CaLaCrMoO6 (Pc)
functional: r2SCAN+U
magnetic moment: 0.1 μB per atom

ZnCrF6 (R-3)
functional: r2SCAN+U
magnetic moment: 0.2 μB per atom